At the a calculation of effective masses (r2SCAN on HSE06's structure, without spin-orbit coupling) level, BaGa4O7 (C2/c, monoclinic) shows a density-of-states mass of the electrons of 0.38 mₑ, a density-of-states mass of the holes of 8.05 mₑ, a mean hole mass of 2.51 mₑ, an electrons' least distance to the next band, among the states near their edge of 2.39 eV, an electron mass in the lightest direction of 0.37 mₑ and an electron mass in the heaviest direction of 0.39 mₑ.

According to r2SCAN+rVV10, Bi6WO12 (R-3) has a density-of-states mass of the electrons of 2.67 mₑ, a density-of-states mass of the holes of 2.35 mₑ, an electrons' least distance to the next band, among the states near their edge of 0.19 eV, an electron mass in the lightest direction of 1.08 mₑ, an electron mass in the heaviest direction of 1.21 mₑ and a distance from the electrons' edge to the other spin's of 0.00 eV.

At the r2SCAN+rVV10 level, Ca2GeO4 (Fd-3m, cubic) shows a density-of-states mass of the electrons of 0.43 mₑ, a density-of-states mass of the holes of 14.60 mₑ, an electrons' least distance to the next band, among the states near their edge of 2.94 eV, an electron mass in the lightest direction of 0.44 mₑ, an electron mass in the heaviest direction of 0.44 mₑ and a distance from the electrons' edge to the other spin's of 0.00 eV.

According to a calculation of effective masses (r2SCAN on HSE06's structure, without spin-orbit coupling), NaGe2N3 (Cmc21, orthorhombic) has a density-of-states mass of the electrons of 0.28 mₑ, a density-of-states mass of the holes of 8.30 mₑ, a mean hole mass of 2.30 mₑ, an electrons' least distance to the next band, among the states near their edge of 1.82 eV, an electron mass in the lightest direction of 0.26 mₑ and an electron mass in the heaviest direction of 0.31 mₑ.

According to DFT-r2SCAN, TiGeTe4 (Cmc21, orthorhombic) has a density-of-states mass of the electrons of 0.92 mₑ, a density-of-states mass of the holes of 0.77 mₑ, a mean hole mass in r2SCAN of 0.62 mₑ, an electrons' least distance to the next band, among the states near their edge of 0.00 eV, an electron mass in the lightest direction of 0.37 mₑ and an electron mass in the heaviest direction of 0.70 mₑ.

At the DFT-r2SCAN level, Li5ReN4 (Pmmn, orthorhombic) shows a density-of-states mass of the electrons of 2.09 mₑ, a density-of-states mass of the holes of 2.79 mₑ, an electrons' least distance to the next band, among the states near their edge of 0.28 eV, an electron mass in the lightest direction of 1.44 mₑ, an electron mass in the heaviest direction of 3.39 mₑ and a distance from the electrons' edge to the other spin's of 0.00 eV.

According to r2SCAN+rVV10, C2N2 (Pa-3, cubic) has a density-of-states mass of the electrons of 23.56 mₑ, a density-of-states mass of the holes of 10.59 mₑ, an electrons' least distance to the next band, among the states near their edge of 0.00 eV, an electron mass in the lightest direction of 6.56 mₑ, an electron mass in the heaviest direction of 6.56 mₑ and a distance from the electrons' edge to the other spin's of 0.00 eV.

According to a calculation of effective masses (r2SCAN on HSE06's structure, without spin-orbit coupling), Zn3TeS2 (Cc) has a density-of-states mass of the electrons of 0.16 mₑ, a density-of-states mass of the holes of 1.04 mₑ, a mean hole mass of 0.66 mₑ, an electrons' least distance to the next band, among the states near their edge of 0.84 eV, an electron mass in the lightest direction of 0.16 mₑ and an electron mass in the heaviest direction of 0.17 mₑ.

According to DFT-r2SCAN, Bi2GeTe4 (R-3m) has a density-of-states mass of the electrons of 1.17 mₑ, a density-of-states mass of the holes of 0.15 mₑ, a mean hole mass in r2SCAN of 0.11 mₑ, an electrons' least distance to the next band, among the states near their edge of 0.00 eV, an electron mass in the lightest direction of 0.13 mₑ and an electron mass in the heaviest direction of 0.45 mₑ.

At the DFT-r2SCAN level, Sr3Al2O6 (I4/mmm, tetragonal) shows a density-of-states mass of the electrons of 0.69 mₑ, a density-of-states mass of the holes of 2.19 mₑ, an electrons' least distance to the next band, among the states near their edge of 1.66 eV, an electron mass in the lightest direction of 0.55 mₑ, an electron mass in the heaviest direction of 1.29 mₑ and a distance from the electrons' edge to the other spin's of 0.00 eV.

According to r2SCAN, without spin-orbit coupling, at 300 K, Ga2GeTe (I-42d, tetragonal) has a density-of-states mass of the electrons of 0.05 mₑ and a density-of-states mass of the holes of 0.86 mₑ.

According to r2SCAN+rVV10, ZnSiF6 (R-3, rhombohedral) has a density-of-states mass of the electrons of 0.57 mₑ, a density-of-states mass of the holes of 10.82 mₑ, an electron mass in the lightest direction of 0.54 mₑ, an electron mass in the heaviest direction of 0.59 mₑ, a distance from the electrons' edge to the other spin's of 0.00 eV and a holes' least distance to the next band, among the states near their edge of 0.06 eV.

According to r2SCAN+rVV10, GdBiSe3 (R3m, rhombohedral) has a density-of-states mass of the electrons of 0.34 mₑ, a density-of-states mass of the holes of 1.08 mₑ, an electrons' least distance to the next band, among the states near their edge of 0.83 eV, an electron mass in the lightest direction of 0.31 mₑ, an electron mass in the heaviest direction of 1.16 mₑ and a distance from the electrons' edge to the other spin's of 0.02 eV.

According to r2SCAN+rVV10, Ca2DyRuO6 (C2/m, monoclinic) has a density-of-states mass of the electrons of 2.01 mₑ, a density-of-states mass of the holes of 5.46 mₑ, an electrons' least distance to the next band, among the states near their edge of 0.30 eV, an electron mass in the lightest direction of 0.71 mₑ, an electron mass in the heaviest direction of 1.20 mₑ and a distance from the electrons' edge to the other spin's of 0.00 eV.

At the r2SCAN+rVV10 level, CuMgInTe3 (C2221, orthorhombic) shows a density-of-states mass of the electrons of 0.12 mₑ, a density-of-states mass of the holes of 1.69 mₑ, an electrons' least distance to the next band, among the states near their edge of 0.40 eV, an electron mass in the lightest direction of 0.12 mₑ, an electron mass in the heaviest direction of 0.16 mₑ and a distance from the electrons' edge to the other spin's of 0.00 eV.

At the r2SCAN+rVV10 level, Sr2Cu2CoO2S2 (I4/mmm) shows a density-of-states mass of the electrons of 0.66 mₑ, a density-of-states mass of the holes of 8.33 mₑ, an electrons' least distance to the next band, among the states near their edge of 0.04 eV, an electron mass in the lightest direction of 0.68 mₑ, an electron mass in the heaviest direction of 1.11 mₑ and a distance from the electrons' edge to the other spin's of 0.00 eV.

According to r2SCAN+rVV10, spinel CdIn2O4 (Fd-3m, cubic) has a density-of-states mass of the electrons of 0.20 mₑ, a density-of-states mass of the holes of 26.53 mₑ, an electrons' least distance to the next band, among the states near their edge of 4.20 eV, an electron mass in the lightest direction of 0.21 mₑ, an electron mass in the heaviest direction of 0.21 mₑ and a distance from the electrons' edge to the other spin's of 0.00 eV.

At the DFT-r2SCAN level, Sc4C3 (I-43d, cubic) shows a density-of-states mass of the electrons of 0.95 mₑ, a density-of-states mass of the holes of 0.49 mₑ, an electrons' least distance to the next band, among the states near their edge of 0.00 eV, an electron mass in the lightest direction of 0.38 mₑ, an electron mass in the heaviest direction of 0.38 mₑ and a distance from the electrons' edge to the other spin's of 0.00 eV.

According to r2SCAN+rVV10, Ca2Al2O5 (Ima2, orthorhombic) has a density-of-states mass of the electrons of 0.49 mₑ, a density-of-states mass of the holes of 3.09 mₑ, an electrons' least distance to the next band, among the states near their edge of 1.71 eV, an electron mass in the lightest direction of 0.48 mₑ, an electron mass in the heaviest direction of 0.53 mₑ and a distance from the electrons' edge to the other spin's of 0.00 eV.

At the DFT-r2SCAN level, SrCeN2 (R-3m, rhombohedral) shows a density-of-states mass of the electrons of 9.43 mₑ, a density-of-states mass of the holes of 3.74 mₑ, an electrons' least distance to the next band, among the states near their edge of 0.23 eV, an electron mass in the lightest direction of 4.71 mₑ, an electron mass in the heaviest direction of 11.8 mₑ and a distance from the electrons' edge to the other spin's of 0.00 eV.

According to r2SCAN+rVV10, RaTiO3 (R3m) has a density-of-states mass of the electrons of 5.73 mₑ, a density-of-states mass of the holes of 8.61 mₑ, an electrons' least distance to the next band, among the states near their edge of 0.00 eV, an electron mass in the lightest direction of 1.95 mₑ, an electron mass in the heaviest direction of 2.69 mₑ and a distance from the electrons' edge to the other spin's of 0.00 eV.

According to DFT-r2SCAN, double perovskite La2MgSnO6 has a density-of-states mass of the electrons of 0.68 mₑ, a density-of-states mass of the holes of 1.72 mₑ, an electrons' least distance to the next band, among the states near their edge of 0.47 eV, an electron mass in the lightest direction of 0.58 mₑ, an electron mass in the heaviest direction of 0.84 mₑ and a distance from the electrons' edge to the other spin's of 0.00 eV.

According to r2SCAN+rVV10, ilmenite-type MgSnO3 (R-3, rhombohedral) has a density-of-states mass of the electrons of 0.32 mₑ, a density-of-states mass of the holes of 8.88 mₑ, an electrons' least distance to the next band, among the states near their edge of 3.20 eV, an electron mass in the lightest direction of 0.32 mₑ, an electron mass in the heaviest direction of 0.34 mₑ and a distance from the electrons' edge to the other spin's of 0.00 eV.

According to r2SCAN+rVV10, CuIn2AsTe2 (I-4m2, tetragonal) has a density-of-states mass of the electrons of 0.03 mₑ, a density-of-states mass of the holes of 1.07 mₑ, an electrons' least distance to the next band, among the states near their edge of 1.35 eV, an electron mass in the lightest direction of 0.03 mₑ, an electron mass in the heaviest direction of 0.04 mₑ and a distance from the electrons' edge to the other spin's of 0.00 eV.

According to DFT-r2SCAN, CuAuGa2O4 (P-6m2, hexagonal) has a density-of-states mass of the electrons of 0.47 mₑ, a density-of-states mass of the holes of 4.63 mₑ, an electrons' least distance to the next band, among the states near their edge of 1.37 eV, an electron mass in the lightest direction of 0.35 mₑ, an electron mass in the heaviest direction of 0.56 mₑ and a distance from the electrons' edge to the other spin's of 0.00 eV.

At the a calculation of effective masses (r2SCAN on HSE06's structure, without spin-orbit coupling) level, Ba2Ga6O11 (Pnnm, orthorhombic) shows a density-of-states mass of the electrons of 0.34 mₑ, a density-of-states mass of the holes of 11.50 mₑ, a mean hole mass of 14.50 mₑ, an electrons' least distance to the next band, among the states near their edge of 0.27 eV, an electron mass in the lightest direction of 0.33 mₑ and an electron mass in the heaviest direction of 0.37 mₑ.

At the DFT-r2SCAN level, Ba2CdO3 (Immm, orthorhombic) shows a density-of-states mass of the electrons of 1.33 mₑ, a density-of-states mass of the holes of 3.55 mₑ, an electrons' least distance to the next band, among the states near their edge of 1.93 eV, an electron mass in the lightest direction of 0.42 mₑ, an electron mass in the heaviest direction of 2.00 mₑ and a distance from the electrons' edge to the other spin's of 0.00 eV.

At the DFT-r2SCAN level, NaCu2NbS4 (Ama2, orthorhombic) shows a density-of-states mass of the electrons of 3.36 mₑ, a density-of-states mass of the holes of 3.37 mₑ, an electrons' least distance to the next band, among the states near their edge of 0.00 eV, an electron mass in the lightest direction of 0.94 mₑ, an electron mass in the heaviest direction of 48.35 mₑ and a distance from the electrons' edge to the other spin's of 0.00 eV.

According to a calculation of effective masses (r2SCAN on HSE06's structure, without spin-orbit coupling), BaPt2S3 (P41212, tetragonal) has a density-of-states mass of the electrons of 4.26 mₑ, a density-of-states mass of the holes of 1.10 mₑ, a mean hole mass of 1.18 mₑ, an electrons' least distance to the next band, among the states near their edge of 0.00 eV, an electron mass in the lightest direction of 0.72 mₑ and an electron mass in the heaviest direction of 1.20 mₑ.

At the DFT-r2SCAN level, AgInSiS4 (I-4, tetragonal) shows a density-of-states mass of the electrons of 0.29 mₑ, a density-of-states mass of the holes of 2.52 mₑ, an electrons' least distance to the next band, among the states near their edge of 1.50 eV, an electron mass in the lightest direction of 0.27 mₑ, an electron mass in the heaviest direction of 0.37 mₑ and a distance from the electrons' edge to the other spin's of 0.00 eV.

According to r2SCAN+rVV10, Cu2CdSiTeSe3 (Cm, monoclinic) has a density-of-states mass of the electrons of 0.11 mₑ, a density-of-states mass of the holes of 1.39 mₑ, an electrons' least distance to the next band, among the states near their edge of 1.01 eV, an electron mass in the lightest direction of 0.12 mₑ, an electron mass in the heaviest direction of 0.13 mₑ and a distance from the electrons' edge to the other spin's of 0.00 eV.

According to r2SCAN+rVV10, without spin-orbit coupling, at 300 K, LiGeSbSe3 (P21/c) has a density-of-states mass of the electrons of 0.53 mₑ and a density-of-states mass of the holes of 0.65 mₑ.